First-principles data

We ran r2SCAN+rVV10 on a t-ZrO₂ (112) slab in vacuum (P42/nmc, 8 cation layers) (planes indexed using lattice constants 3.6, 3.6, 5.2 Å, after adsorption of 3 H₂O on each face of the 37 Å² cell) (remark: not checked against measurements; it may have no barrier to the lower form; some molecules are loosely bound and turn easily; sensitive to the arrangement of H; only metastable) and found that its magnitude of the difference between its faces' vacuum levels is 0.00 eV and its change in ionisation energy from the bare film (from the bulk band edge, mean of both faces) is 0.98 eV.
When a free-standing (100) slab of polar orthorhombic (Pca21) HfO₂ with 6 cation layers (c as the polar axis, uptake of 1 HF per surface in a 25 Å² cell) is calculated with r2SCAN on r2SCAN+rVV10 geometries (remark: not checked against measurements; sensitive to the arrangement of H), the magnitude of the difference between its faces' vacuum levels is 0.00 eV.